Task: estimate the r2SCAN+U+rVV10 result for CoWO3(SeO4) (space group P-1).
Answer: highest magnetic moment on any atom 2.59 μB, saturation magnetization 0.00 T and energy advantage of parallel spin alignment over the best alternative arrangement -1 meV per magnetic atom